Simulation summary

Calculations on a Ge_Zr-Al_Zr pair in monoclinic ZrO2 [P21/c] with hybrid DFT (HSE06) yield a complex binding energy (EF at midgap, positive means attraction) of 0.29 eV, a complex binding energy (EF at the CBM, positive means attraction) of 0.05 eV and a complex binding energy (neutral pair from neutral constituents, positive means attraction) of 0.42 eV.
Calculations on the (101) surface of Fe5B3 [I4/mcm] (ending in B over Fe, B and Fe and, on the other side, ending in Fe over B and Fe) with DFT (r2SCAN) yield an average surface formation energy of 2.80 J/m2 and a mean direction-averaged surface stress (tensile positive) of 2.9 N/m.
With DFT (r2SCAN), we obtain for the (111) ZnCu2O4 surface [Fd-3m] (outermost layer Zn, subsurface 3 O, from the bulk band edges) an EA of 6.92 eV.
With DFT (r2SCAN), we obtain for the (100) half-Heusler SnPdHf surface (outermost layer half a plane of Pd, subsurface HfSn, from the bulk band edges) an IP of 4.29 eV.